Crystal & System & Method & Remark & Interstitial free-surface segregation energy relative to bulk Mo, solute left where the cleavage places it (negative when bound) [eV] \\
\hline
O at the Σ13 (431) symmetric tilt grain boundary about [-111] in bcc Mo & one segregated atom for every 1.01 nm² of boundary & r2SCAN & not checked against measurements & -4.10 \\